{"compound": "zinc-blende BP", "space_group": "F-43m, No. 216", "system": "at 10 GPa", "method": "DFT-PBEsol", "bulk modulus [GPa]": 206, "experiment": "BP (diamond-like, F-43m) at ambient pressure: bulk modulus = 174 GPa"}
{"compound": "PtCu2Al", "space_group": "Fm-3m", "method": "PET-OMAD-S (machine-learned potential)", "remark": "without LO-TO splitting", "highest zone-center phonon frequency [cm⁻¹]": 257}
{"compound": "CoAl", "space_group": "Pm-3m, No. 221", "system": "on the lattice of IrAl", "method": "DFT-PBE", "net magnetic moment [μB per atom]": 0.0}
{"compound": "cubic Rb2Te", "method": "DFT-PBEsol", "theoretical smallest direct gap [eV]": 2.138}